{"formula": "tetragonal sodium thioantimonate", "case": "(100) surface, 10.6 Å thick film", "xc": "DFT-HSE06", "ionization energy [eV]": 6.90}
{"formula": "Zn2GaNO2", "sg": "Cmc21", "case": "(100) surface, 9.6 Å film", "xc": "DFT-HSE06", "ionization energy [eV]": 6.27}
{"formula": "LaTaO4", "sg": "I41/a", "case": "(101) surface, 4.9 Å film", "xc": "DFT-r2SCAN", "ionization energy [eV]": 7.07}
{"formula": "SrS2O6", "case": "Cl substituting for S in a sheet, 12.5% Cl", "xc": "DFT-PBEsol", "ionization energy [eV]": 5.95}
{"formula": "TlCaI3", "sg": "P2_1/m, #11", "case": "2D form, 4L", "xc": "r²SCAN+rVV10", "ionization energy [eV]": 6.14}
{"formula": "Rb4GaI5", "sg": "I4", "case": "(110) surface, 15.9 Å film", "xc": "DFT-r2SCAN", "ionization energy [eV]": 4.73}
{"formula": "gallium(III) selenide (Ga2Se3)", "sg": "C2/m, #12", "case": "2D form, 1L", "xc": "r²SCAN+D3(BJ)", "ionization energy [eV]": 5.46}
{"formula": "Ge2Si3", "sg": "C2/c, #15", "case": "(110) surface, H-terminated 9.4 Å slab", "xc": "DFT-HSE06", "ionization energy [eV]": 5.12}
{"formula": "Ag2CdP2S6", "sg": "C2/c", "case": "sheet, 1 layer", "xc": "HSE03", "ionization energy [eV]": 6.62}
{"formula": "Zn4CdS2Te3", "sg": "R3m, #160", "case": "(11-20) surface, 6.2 Å thick film", "xc": "DFT (LDA)", "ionization energy [eV]": 5.72}
{"formula": "GaAuAg2F6", "sg": "C2/m, #12", "case": "(010) surface, 17.1 Å thick film", "xc": "DFT-HSE06", "ionization energy [eV]": 7.50}
{"formula": "Ga2TiF8", "sg": "C2/m, #12", "case": "(010) surface, 6.9 Å thick film", "xc": "DFT-HSE06", "ionization energy [eV]": 8.39}